DFT results

compound & space group & system & method & remark & result \\
\hline
Ca2TiPd3Sb4 & C222 & P substituting for Sb (site 1 of 3), 1 in 12 & AM05 & doubtful & net spin magnetisation per cell 0.033 μ_B; maximum atom-resolved spin moment 0.010 μ_B \\
Cd$_{2}$Mg$_{2}$S$_{5}$Zn & Cm, #8 & - & SevenNet-l3i5 (machine-learned potential) & - & volume per atom 23.6 Å3/atom \\